Computed values

compound; symmetry; case; method; remark; result
Ca₂₄Mg₇HgO₃₂; #69; -; r²SCAN0; -; formation energy -3.0 eV per atom
Mg₄Al₃Ru(HPO₄)₄(PO₄)₄·8H₂O; #1; -; DFT-r2SCAN; -; "shear modulus 31 GPa; Young's modulus 76 GPa"
BaCoSi₂; #63; -; DFT-r2SCAN; -; net magnetic moment 0.0 μB per atom
Tm2AlTe; Cmcm; neutral Al vacancy; DFT-r2SCAN; 4f moments left out; change of the net moment by a vacancy 0.00 μB